Simulation summary

surface step Rh(CH2CHCH2)(CO)2* + O* → Rh(CH2CHCH)(CO)2* + OH* on an Rh(211) slab carrying 7.5 preadsorbed O atoms per nm², A = 1.07 nm² / r2SCAN+rVV10//rev-vdW-DF2 (remark: the same calculation in rev-vdW-DF2 missed its lab check on clean surfaces' barriers; the layer rearranges into a higher form than its reference, and a lower one may exist; the slab's lower magnetic state isn't used; it binds differently on the clean surface) / TS energy shift, covered minus clean surface, gas-referenced 2.53 eV
TaF5(ads) → TaF4(ads) + F(ads) on Si-terminated TaSi2(10-12), N(CH3)2-precovered at 3.9 nm⁻², A = 1.53 nm² / r2SCAN+rVV10//rev-vdW-DF2 (remark: the same calculation in rev-vdW-DF2 missed its lab check on clean surfaces' barriers; the layer rearranges into a higher form than its reference, and a lower one may exist; it binds differently on the clean surface) / TS energy shift, covered minus clean surface, gas-referenced 0.81 eV
W(CH3)6(ads) → W(CH2)(CH3)5(ads) + H(ads) on WSi2(112) (tetragonal, Si termination, W precoverage 18.5 nm⁻²), A = 1.24 nm² / optB88-vdW//rev-vdW-DF2 (remark: the same calculation in rev-vdW-DF2 missed its lab check on clean surfaces' barriers; the layer is metastable; only an estimate, as no saddle converged; the clean surface's value is doubtful; further bonds break past the saddle; it binds differently on the clean surface) / TS energy shift, covered minus clean surface, gas-referenced -4.44 eV
SiH2Cl2* → SiHCl2* + H* on Ni/Si-terminated NiSi(111) with 0.6 iPr-dad per nm², 1.54 nm² cell, iPr-dad: 1,4-diisopropyl-1,4-diazabutadiene / RPBE//rev-vdW-DF2 (remark: the clean surface's cell may differ in width; it binds differently on the clean surface) / TS energy shift, covered minus clean surface, gas-referenced 0.13 eV
reaction Al(CH3)3* → Al(CH3)2* + CH3* on Al-terminated RuAl(100) precovered with 1.2 (EtCp) per nm², A = 1.61 nm² / r2SCAN+rVV10//rev-vdW-DF2 (remark: the same calculation in rev-vdW-DF2 missed its lab check on clean surfaces' barriers; the barrier may be too high, as the path starts above the reactants' lowest state; the saddle has no imaginary mode on a rigid slab; the layer rearranges into a higher form than its reference, and a lower one may exist; the search may have missed a lower arrangement of the layer; the clean surface's cell may differ in width) / TS energy shift, covered minus clean surface, gas-referenced -0.15 eV
reaction Ru(cod)(CO)3* + O* → Ru(CO)3* + cyclo[CH(O)CH2CH2CHCHCH2CH2CH]* on Ru(0001) precovered with 7.5 O per nm², 1.59 nm² cell, cod: 1,5-cyclooctadiene / r2SCAN+rVV10//rev-vdW-DF2 (remark: the same calculation in rev-vdW-DF2 missed its lab check on clean surfaces' barriers; the barrier may be far too high, as the path may not begin at the reactant's lowest pose; the path's real top is probably higher; only an estimate, as no saddle converged; the clean surface's cell may differ in width; the clean surface's value is doubtful) / TS energy shift, covered minus clean surface, gas-referenced 2.02 eV
surface reaction Mo(PF3)6(ads) → Mo(PF3)5(ads) + PF3(ads) on CO-covered Mo(110) (8.0 CO per nm²), A = 1.75 nm² / r2SCAN+rVV10//rev-vdW-DF2 (remark: the same calculation in rev-vdW-DF2 missed its lab check on clean surfaces' barriers; the clean surface's value is doubtful) / TS energy shift, covered minus clean surface, gas-referenced 0.66 eV
reaction Si3H8* → SiH3SiH2* + SiH3* on Si-terminated CoSi2(111) precovered with 2.7 Me-amd per nm², 1.49 nm² cell, Me-amd: N,N'-dimethylacetamidinate / optB88-vdW//rev-vdW-DF2 (remark: the same calculation in rev-vdW-DF2 missed its lab check on clean surfaces' barriers; the layer has a lower arrangement that the search missed; the barrier may be too high, as the path starts above the reactants' lowest state; the layer rearranges into a higher form than its reference, and a lower one may exist; the clean surface's cell may differ in width) / TS energy shift, covered minus clean surface, gas-referenced 0.31 eV
reaction MoH2Cp2* → MoH2(cyclo[CCHCHCHCH])(Cp)* + H* on Si-terminated tetragonal MoSi2(112) precovered with 3.0 (Cp) per nm², A = 1.65 nm² / RPBE//rev-vdW-DF2 (remark: the search may have missed a lower arrangement of the layer; it binds differently on the clean surface) / TS energy shift, covered minus clean surface, gas-referenced 1.40 eV
the reaction SiHCl3* → SiHCl2* + Cl* on Si-terminated NbSi2(10-12) precovered with 16.3 F per nm², 1.53 nm² cell / r2SCAN+rVV10//rev-vdW-DF2 (remark: the same calculation in rev-vdW-DF2 missed its lab check on clean surfaces' barriers; the layer has a lower arrangement that the search missed; the barrier may be too high, as the path starts above the reactants' lowest state; the surface itself rearranges; the layer rearranges into a higher form than its reference, and a lower one may exist; may include a further rebuilding of the surface; the clean surface's value is doubtful) / TS energy shift, covered minus clean surface, gas-referenced 4.48 eV
dissociation of adsorbed H2O into adsorbed OH and H on Ir(211) with 1.6 preadsorbed Cp ligands per nm², A = 1.82 nm² / optB88-vdW//rev-vdW-DF2 (remark: the same calculation in rev-vdW-DF2 missed its lab check on clean surfaces' barriers; the clean surface's cell may differ in width) / TS energy shift, covered minus clean surface, gas-referenced 0.02 eV
the reaction Si3H8* → SiH3SiHSiH3* + H* on Si-terminated IrSi(011) (axes b < a < c) precovered with 7.6 Si per nm², 1.57 nm² cell / r2SCAN+rVV10//rev-vdW-DF2 (remark: the same calculation in rev-vdW-DF2 missed its lab check on clean surfaces' barriers; it binds differently on the clean surface; the clean surface's value is doubtful) / TS energy shift, covered minus clean surface, gas-referenced 0.21 eV
surface reaction SiCl4* → SiCl3* + Cl* on CsCl-type RuSi (110), Ru/Si-terminated, carrying 14.4 Si per nm² beforehand, A = 0.97 nm² / rev-vdW-DF2 (remark: this method missed its lab check on clean surfaces' barriers; DFT didn't follow the whole path; the clean surface's value is doubtful; it binds differently on the clean surface) / TS energy shift, covered minus clean surface, gas-referenced 0.19 eV
reaction TiCpCl3* → TiCl3* + (Cp)* on Al-terminated Al3Ti(110) precovered with 17.1 Al per nm², A = 1.4 nm² / rev-vdW-DF2 (remark: this method missed its lab check on clean surfaces' barriers; the barrier may be too high, as the path starts above the reactants' lowest state; DFT didn't follow the whole path; the clean surface's value is doubtful; it binds differently on the clean surface) / TS energy shift, covered minus clean surface, gas-referenced 0.91 eV
cleavage of SiH2I2* into SiH2I* and I* on CoSi(100) with Co/Si termination and 1.9 preadsorbed EtCp per nm², A = 1.56 nm² / RPBE//rev-vdW-DF2 (remark: the barrier may be too low, as DFT didn't follow the whole path; the clean surface's cell may differ in width) / TS energy shift, covered minus clean surface, gas-referenced 0.96 eV
the reaction Si3H8* → SiH3SiH2SiH2* + H* on Si-terminated C54-TiSi2(111) precovered with 3.7 N(CH3)2 per nm², 1.36 nm² cell / r2SCAN+rVV10//rev-vdW-DF2 (remark: the same calculation in rev-vdW-DF2 missed its lab check on clean surfaces' barriers; the surface itself rearranges; the layer rearranges into a higher form than its reference, and a lower one may exist; it binds differently on the clean surface) / TS energy shift, covered minus clean surface, gas-referenced 1.27 eV